formula & symmetry & system & functional & remark & net spin moment [μB/atom] \\
\hline
TiMnO$_4$ & P2/c, monoclinic & - & HSE06 & not the ground state & 0.50 \\
CeCuOTe(100) & P4/nmm, tetragonal & 6.0 Å film & PBEsol & - & 0.25 \\
FeAuSb4 & P21/c & (010) surface, 12.8 Å film & HSE12 & - & 0.33 \\
Fe$_2$Ge & P$\bar{6}$2m, hexagonal & - & PBEsol & - & 1.35 \\
Cu$_4$MnSe$_4$ & I$\bar{4}$2m, tetragonal & - & HSE06 & - & 0.34 \\
Fe$_3$Co$_2$Ni$_3$(110) & P4mm, tetragonal & 5.2 Å film & r2SCAN & - & 1.91 \\
Fe$_3$Pt(100) & I4/mmm, tetragonal & 3.7 Å film & PBEsol & - & 2.32 \\
VCo2Ga & Fm-3m & (110) surface, 6.0 Å film & PBEsol & - & 0.01 \\
Tl$_2$ReCl$_6$ & Fm$\bar{3}$m, cubic & - & BLYP & not the ground state & 0.33 \\
CsMoO$_3$ & P2$_1$/m, monoclinic & - & r2SCAN & - & 0.20 \\
Y$_3$Co$_2$Zn & P4/mmm, tetragonal & - & r2SCAN & - & 0.18 \\
MnIrCl$_6$ & C2, monoclinic & - & r2SCAN+rVV10 & - & 0.50 \\